Simulation summary

Task: estimate the r²SCAN+rVV10 result for Cs2Sr2BiSb [P4mm].
Answer: constant-volume specific heat capacity at 298 K 0.191 J/(g K)

Q: What does r²SCAN give for Ba2Cu2SeSF2 [P4mm]?
A: The constant-volume specific heat capacity at 298 K is 0.344 J/(g K).

Task: estimate the r²SCAN+rVV10 result for diindium trisulfide (In2S3) [P61].
Answer: constant-volume specific heat capacity at 298 K 0.349 J/(g K)

Task: estimate the r²SCAN result for CaGe(PO4)2 [C2/c].
Answer: constant-volume specific heat capacity at 298 K 0.633 J/(g K)

Q: What does r²SCAN give for barium hexafluorostannate (BaSnF6) [R-3]?
A: The constant-volume specific heat capacity at 298 K is 0.460 J/(g K).

Task: estimate the r²SCAN+rVV10 result for C2H10Li2N2O8S2 [C2/c].
Answer: constant-volume specific heat capacity at 298 K 1.05 J/(g K)

Q: What does r²SCAN give for K2NiF4-type calcium orthosilicate?
A: The constant-volume specific heat capacity at 298 K is 0.735 J/(g K).

Task: estimate the r²SCAN+U result for FeCrF6 [R-3].
Answer: constant-volume specific heat capacity at 298 K 0.727 J/(g K)